Computed values

DFT (PBEsol) predicts that the (10-10) surface of Y2ZrRh3 [P-3m1] (12.2 Å film) has a theoretical band gap of 0.00 eV.

r2SCAN meta-GGA gives neutral interstitial H (H_i) in InLaO [P4/nmm] (24-atom cell) a largest shift of a host atom of 0.265 Å.

PET-OMAD-S (machine-learned potential) predicts that BeCsF3(100) surface [P212121] (4.8 Å film) has a surface energy of 0.16 J/m2.

DFT (PBEsol) gives O4Ti2V(100) surface [Fdd2] (9.5 Å film) a surface energy of 1.36 J/m2.

HSE06 hybrid DFT gives AlCu2PtSc4(11-20) surface [R-3m] (9.2 Å film) a theoretical band gap of 0.00 eV.

rVV10 predicts that a neutral vanadium-on-Mo antisite (site 2 of 3) in Mo3Se3Te5V [P3m1] (36-atom cell) has a density of states within about 0.4 eV of the Fermi level of 0.399 states/eV per atom, a spin polarisation near the Fermi level of -8.10 %, a net spin moment of the cell of 2.727 μB and a largest spin moment on one atom of 0.923 μB.

DFT-LDA gives Sb substituting for Si in SiSSe [Cmmm] (1 in 8) a theoretical widest gap near the Fermi level of 0.643 eV and a theoretical gap between filled and empty levels of 0.000 eV.

WC gives a Cd substitutional on In (Cd_In) in AuIn3Rh2Y3 [P-62m] (16.7% Cd) a density of states within about 0.4 eV of the Fermi level of 0.614 states/eV per atom.

LDA+U gives FeLa2LiO6 [R-3] (remark: not the ground state) a largest spin moment on one atom of 2.728 μB.

DFT (PBEsol) gives a Se substitutional on Ge (Se_Ge) in spinel GeNi2O4 (1 in 8) a net spin moment of the cell of 32 μB and a largest spin moment on one atom of 1.562 μB.

MACE-MPA-0 (machine-learned potential) gives BaCuO2 [P3121] an energy of formation of -1.71 eV/atom.

DFT-LDA predicts that ordered In0.75Al0.25As(11-20) surface [P3m1] (10.5 Å film) has an electron affinity of 4.27 eV.